First-principles data

r2SCAN ΔSCF on r2SCAN+rVV10 geometries run on amorphous Al2O3 surface with OH at an areal density of 7.2 nm⁻², C atom (bonded to 3 H and N; C-N 1.48 Å; one of 7 alike) of intact adsorbed Mo(NMe2)4, adsorbate coverage of 0.90 per nm² (remark: its lab check passed, but had no case like this; one small patch, and a learned potential made the glass; the surface is metastable, as it has a lower form; at best metastable, as a reacted form is lower) finished: C 1s core-electron binding energy (CEBE) from the adsorbate-free substrate's vacuum level on a scale anchored to one measured line = 290.71 eV
RPBE ΔSCF on r2SCAN+rVV10 geometries run on clean RuAl(110) slab, C atom (bonded to O and Ru, and to 2 Ru and Al of the surface; one of 3 alike) of intact adsorbed tricarbonyl(1,3-cyclohexadiene)ruthenium, adsorbate coverage of 1.00 per nm² (remark: its lab check passed, but had no case like this) finished: C 1s binding energy (referenced to the Fermi level, calibrated to one measured line) = 285.42 eV
r2SCAN ΔSCF on r2SCAN+rVV10 geometries run on dehydrated amorphous SiO2 with strained, exposed Si sites and 1.4 free OH/nm², C atom (bonded to N and 2 C; C-N 1.38 Å, C-C 1.40 Å) of intact adsorbed benzotriazole, adsorbate coverage of 0.69 per nm² (remark: its lab check passed, but had no case like this; one small patch, and a learned potential made the glass; the surface is metastable, as it has a lower form) finished: C 1s core-electron binding energy (CEBE) from the adsorbate-free substrate's vacuum level on a scale anchored to one measured line = 292.69 eV
PBEsol ΔSCF on r2SCAN+rVV10 geometries run on gaseous hexacarbonylchromium (Cr(CO)6), C atom (bonded to O and Cr; one of 6 alike), single molecule in vacuum finished: C 1s photoelectron peak position on a vacuum-referenced binding-energy scale calibrated with one experimental line = 293.56 eV, C 1s CLS relative to C coordinated to 4 H in an isolated CH4 molecule = 2.72 eV